(101) surface of α-cristobalite SiO$_2$ with 4.9 Q³ silanols per nm², reaction O-Si(OEt)3* + H2 → O-SiH(OEt)2* + EtOH (co-reactant's ligand exchange; following O-H* + Si(OEt)4 → O-Si(OEt)3* + EtOH; the grafted Si is bonded to one O of the surface), 1.63 nm² cell / HSE06-D3(BJ)//r2SCAN+rVV10 with a CCSD(T) cluster correction (remark: r2SCAN+rVV10 missed its lab check on barriers) / activation barrier (from the adsorbed state) 2.33 eV / transition-state energy (relative to the separated reactants) 2.27 eV / reverse barrier (from the adsorbed products) 1.46 eV / overall barrier (largest rise from any state to a later one, desorption included) 2.33 eV
antiparallel bilayer of GaSe-type InS on SnSe2 sliding from AbC AccA to AbC BaaB stacking, sites lettered from the bottom, anions in capitals, strained to a common lattice / DFT-LDA (remark: not checked against measurements) / peak interlayer shear stress (out of AbC AccA stacking) 341 MPa
monoclinic ZrO$_2$, Al atom occupying a Zr lattice site neighboring an Al atom occupying a Zr lattice site (Al$_{Zr}$–Al$_{Zr}$), charge -1, spin 1/2, about C1 symmetry, nucleus: Zr with 7 O at 2.03 to 2.33 Å, 2.22 Å from the atom with the most spin / r2SCAN on HSE06 geometries (remark: this charge is never the stable one; the isotropic part is numerically unsure by about 3 MHz; the isotropic part lacks core polarization; in a test radical the isotropic part was over 25% off the all-electron value) / isotropic ⁹¹Zr hyperfine coupling a -0.43 MHz
HfO2 (Pca21), Al on Hf's site next to Ta on Hf's site, charge +1, spin 1/2, about C1 symmetry, nucleus: Al with 6 O at 1.91 to 1.99 Å, part of the defect, 1.95 Å from the atom with the most spin / HSE06 hybrid DFT (remark: the electron may be partly the host's own; the isotropic part lacks core polarization) / isotropic ²⁷Al hyperfine coupling a -26.5 MHz / axial ²⁷Al hyperfine coupling b (A∥ = a + 2b) 0.91 MHz
Zr_Rh defect 1.2 Å below the Rh(110) surface / rev-vdW-DF2 (remark: this method missed its lab check on pure metals) / substitution energy (Zr taken from solid Zr, Rh returned to solid Rh) -2.67 eV / segregation energy (from the like site 5.2 Å deep, negative if this site is favored) -0.48 eV
gaseous ZnMe2(SMe2), name: (dimethyl sulfide)dimethylzinc / binary-encounter-Bethe (BEB) theory on Hartree-Fock orbitals with an ωB97M-V threshold (remark: this method missed its lab check) / peak total electron-impact ionization cross section 18.5 Å²
zinc-blende SiC, Co atom occupying a Si lattice site (Co$_{Si}$), 3C polytype, charge -2, spin 3/2, about Td symmetry, nucleus: C with 4 Si at 1.87 to 1.90 Å, 3.61 Å from the atom with the most spin, mean of 12 alike / r2SCAN on HSE06 geometries (remark: in a test radical the isotropic part was over 25% off the all-electron value) / isotropic ¹³C hyperfine coupling a 0.17 MHz / axial ¹³C hyperfine coupling b (A∥ = a + 2b) 0.31 MHz
NbBr$_5$ on NbSi$_2$(10-12) with Si termination and an Nb precoverage of 16.9 per nm², 1.53 nm² cell / rev-vdW-DF2 (remark: the surface itself rearranges; a bond is so stretched that an adsorbate may be little more than its pieces; the layer rearranges into a lower form than its reference; an adsorbed state may be short-lived; it may split as it lands; the layer is metastable) / net Bader charge on the adsorbate -1.63 e / work function change on adsorption 0.91 eV / highest harmonic wavenumber of the adsorbate 246 cm-1
Ge, O interstitial defect neighboring a monovacancy (O$_{i}$–V$_{Ge}$), net spin 0 μB at charge 0 and 1 μB at charge -1 / HSE06 hybrid DFT (remark: such values missed their lab check) / emission width at 0 K (electron capture at charge 0) 0.08 eV / emission width at 0 K (hole capture at charge -1) 0.08 eV
hexagonal La$_2$O$_3$, Hf atom occupying a La lattice site neighboring an Al atom occupying a La lattice site (Hf$_{La}$–Al$_{La}$), charge -1, atom: Al with 4 O at 1.77 to 1.84 Å, 1 Hf at 3.14 Å and 2 La at 3.23 Å, part of the defect / HSE06 ΔSCF on r2SCAN geometries (remark: such values missed their lab check, which had only other elements) / core-level Al 2p binding-energy shift (relative to Al on La's site at charge 0) -0.23 eV
diffusion of the W vacancy along the (211) twin boundary in C11b WSi2 / r2SCAN meta-GGA (remark: not checked against measurements; may depend on the cell's width) / migration barrier in the easiest direction minus the bulk's -2.55 eV / migration barrier in the easiest direction minus the bulk's, plus the segregation energy -3.03 eV
one Sc dopant at a first-layer Cu lattice site of the Cu(111) slab / rev-vdW-DF2 / height of Sc above the clean surface's top atoms 0.53 Å / displacement of Sc from the lattice site 0.53 Å / distance from Sc to the nearest Cu 2.64 Å / Bader charge of Sc 1.38 e / largest displacement of a host atom 0.05 Å